Simulation summary

According to DFT-r2SCAN, TiGa2SrO6 [C2/c, No. 15] has a quadrupole coupling size (Ga) of 4.67 MHz, a highest NQR line (Ga) of 2.44 MHz, a field gradient Vzz (Ti) of -7.44 ×10²¹ V/m², a field gradient's asymmetry (Ti) of 0.54, a quadrupole coupling size (Ti) of 44.5 MHz and a highest NQR line (Ti) of 9.24 MHz.